Calculated properties

Th2AgSb3 (P-4m2)
functional: DFT-PBEsol
ρph(300 K) along the most conductive axis: 52.62 μΩ cm
ratio of the largest to the smallest principal resistivity: 2.35
Ziman resistivity ρe-ph at T = 77 K: 14.52 μΩ cm
relative temperature coefficient of the electron-phonon resistivity, d(ln ρ)/dT, at 300 K: 0.341 % per K
Drude transport lifetime τtr at T = 300 K: 6.9 fs
plasma frequency (PBEsol): 3.31 eV